Calculated properties

Task: estimate the r2SCAN+D3(BJ)-ATM result for hexagonal Zr₂GaN (P6₃/mmc).
Answer: average volume per atom 16 Å^3/atom

Q: What does PET-OMAD-S (machine-learned potential) give for MgYPdSi2 (F222)?
A: The average volume per atom is 18 Å^3/atom.

Q: What does HSE06+D3(BJ) give for W2Ti2S7Se (P3m1)?
A: The average volume per atom is 18 Å^3/atom.

Task: estimate the AM05 result for CrRu2Ga (Fm-3m).
Answer: min. optical phonon freq. at Γ (imag. as negative) 192.3 cm^-1

Q: What does r2SCAN give for NbRuPtPd (Pmmm)?
A: The theoretical density is 13.67 g/cc, the mean nearest-neighbour distance is 2.726 angstrom, the unit-cell edge length a is 3.831 angstrom, the cell length b is 3.879 angstrom, the length of lattice vector c is 4.049 angstrom and the average distance from the Nb site to its 12 nearest neighbors is 2.772 angstrom.

Q: What does MACE-MPA-0+D3(BJ) (machine-learned potential) give for tetragonal Be₂Mg₂SeTe₃ (P4̄m2)?
A: The min. optical phonon freq. at Γ (imag. as negative) is 23.98 cm^-1.

Q: What does AM05 give for Hf3N4 (Fd-3m) (remark: doubtful: it includes the strain energy of another functional's geometry)?
A: The energy difference ΔE with respect to the I4̄3d phase is 26.37 meV atom⁻¹.

Q: What does PBEsol give for tetragonal Ta₂CuAl₅ (P4/mmm)?
A: The ΔH_f is -0.2 eV atom⁻¹.

Task: estimate the r2SCAN result for cubic NiIr₇ (Fm3̄m).
Answer: density of electronic states g(E) within roughly 0.2 eV on either side of the Fermi level 0.801 states/eV per atom, spin polarization ratio near the Fermi energy -9.73 % and largest atomic spin magnetic moment 1.120 μB

Task: estimate the HISS result for monoclinic InGa₂Al₃As₄Sb₂ (Cm) (-1.5% uniaxial strain along [100]).
Answer: calculated direct gap E_g,dir 1.226 eV, energy difference ΔE with respect to the unstrained lattice 1.909 meV atom⁻¹ and uniaxial stress (tension positive) -1.605 GPa

Q: What does HSE06 give for orthorhombic AuBiOTe (Cmme) (at 4.5 GPa)?
A: The calculated direct gap E_g,dir is 0.432 eV.

Task: estimate the r2SCAN result for orthorhombic LaYCu₂ (Amm2).
Answer: theoretical density 6.332 g/cc, mean nearest-neighbour distance 2.796 angstrom, unit-cell edge length a 4.557 angstrom, cell length b 3.884 angstrom, length of lattice vector c 10.52 angstrom and average distance from the Cu site to its 9 nearest neighbors 2.959 angstrom

Task: estimate the r2SCAN result for monoclinic Ba₂Ag₅SbSe₅S (Cm) (remark: doubtful).
Answer: average high-frequency dielectric constant 9.180 and orientationally averaged refractive index in the long-wavelength limit 3.030

Q: What does r2SCAN+D3(BJ)-ATM give for tetragonal AgZnAsO₄ (I4̄)?
A: The calculated bandgap energy is 1.5 eV.

Q: What does r2SCAN give for orthorhombic In₃AlNSb₃ (Amm2)?
A: The unit-cell edge length a is 4.232 angstrom, the cell length b is 8.643 angstrom, the length of lattice vector c is 12.28 angstrom, the theoretical density is 5.550 g/cc, the mean nearest-neighbour distance is 2.426 angstrom and the shortest In–neighbor distance in the first coordination shell is 2.216 angstrom.

Q: What does PBEsol give for GdOs2Si2 (I4/mmm)?
A: The theoretical density is 11.93 g/cc, the mean nearest-neighbour distance is 2.540 angstrom, the unit-cell edge length a is 4.121 angstrom, the length of lattice vector c is 9.734 angstrom and the average distance from the Gd site to its 16 nearest neighbors is 3.177 angstrom.

Task: estimate the SCAN+rVV10 result for cubic CdSiF₆ (Fm3̄m).
Answer: ΔH_f -3.0 eV atom⁻¹

Task: estimate the SevenNet-l3i5 (machine-learned potential) result for tetragonal MgZr₂Al (P4/mmm) (remark: without LO-TO splitting).
Answer: highest-frequency Γ mode without LO–TO splitting 294 cm^-1

Q: What does SCAN give for wurtsalt ZnZrN₂ (P3m1)?
A: The average volume per atom is 12 Å^3/atom.

Q: What does HSE06 give for Ti4IrAg (P4/mmm) (at 8 GPa)?
A: The min. optical phonon freq. at Γ (imag. as negative) is 96.00 cm^-1.

Q: What does PET-OMat-S (machine-learned potential) give for monoclinic Ba₂MgInAu₄Zn₄ (C2/m)?
A: The ΔH_f is -0.5 eV atom⁻¹.

Q: What does HSE06 give for orthorhombic Pb₅Si₃ (Amm2)?
A: The average volume per atom is 32 Å^3/atom.

Q: What does PBEsol give for cubic IrPtGe (F4̄3m)?
A: The average volume per atom is 16 Å^3/atom.

Q: What does MACE-MPA-0 (machine-learned potential) give for rhombohedral In₂Sc₃N₅ (R3m)?
A: The average volume per atom is 15 Å^3/atom.

Q: What does r2SCAN+rVV10 give for inverse Heusler Mn₂NiGa (F4̄3m)?
A: The ΔH_f is -0.2 eV atom⁻¹.

Task: estimate the PBEsol result for cubic Hf₃Bi (Pm3̄n).
Answer: average volume per atom 22 Å^3/atom

Q: What does vdW-DF2 give for monoclinic Li₂CS₃ (P2₁/m)?
A: The ΔH_f is -0.7 eV atom⁻¹.

Task: estimate the LDA (VWN) result for trigonal HfZrSnTe₆ (P3m1).
Answer: density of electronic states g(E) within roughly 0.2 eV on either side of the Fermi level 0.320 states/eV per atom

Q: What does HSE06 give for tetragonal BaPd₂Ag₄ (I4/mmm)?
A: The elastic constant C33 is 133.1 GPa, the elastic constant C44 is 23.94 GPa and the ν_VRH is 0.350.

Q: What does r2SCAN+D3(BJ) give for monoclinic In₂Ga₂S₃Se (Cm) (+3% biaxial strain in the (100) plane)?
A: The min. optical phonon freq. at Γ (imag. as negative) is 53.97 cm^-1.

Q: What does HSE06 give for rhombohedral MgLu₂GeO₆ (R3) (-1.2% biaxial strain in the (0001) plane)?
A: The calculated direct gap E_g,dir is 6.353 eV.

Q: What does HSE06 give for greenockite (CdS) (at 3 GPa)?
A: The calculated bandgap energy is 2.1 eV.
Experimentally, CdS (wurtzite, P63mc) at ambient pressure has a band gap of 2.5 eV.